{"compound": "AgGaTe2", "space_group": "P-4m2", "system": "(100) surface, ending in AgTe over GaTe", "method": "r²SCAN+rVV10", "vacuum work function [eV]": 5.2}
{"compound": "MoNb15O41(001) slab", "space_group": "C2", "system": "O termination above Nb and O", "method": "r2SCAN", "vacuum work function [eV]": 6.2}
{"compound": "CPV2 MAX phase(0001) slab", "space_group": "P63/mmc", "system": "a half-occupied layer of P termination above V", "method": "r2SCAN", "vacuum work function [eV]": 5.6}
{"compound": "CdIn4Sb4Se(0001) slab", "space_group": "R3m", "system": "In termination above Sb and Cd", "method": "r²SCAN+rVV10", "vacuum work function [eV]": 3.6}
{"compound": "MnPd5(10-11) slab", "space_group": "P-62m", "system": "a half-occupied layer of Mn termination above Pd", "method": "r2SCAN", "vacuum work function [eV]": 4.5}
{"compound": "MnTe2(010) slab", "space_group": "Pnnm", "system": "Te termination above Mn", "method": "r2SCAN", "vacuum work function [eV]": 4.4}
{"compound": "CaNi2P2", "space_group": "I4/mmm", "system": "(101) surface, ending in half a plane of Ca over Ni", "method": "r2SCAN", "vacuum work function [eV]": 2.3}
{"compound": "Ca2CoRhSn4(001) slab", "space_group": "Amm2", "system": "Ca termination above 2 Sn and Rh", "method": "r2SCAN", "vacuum work function [eV]": 2.9}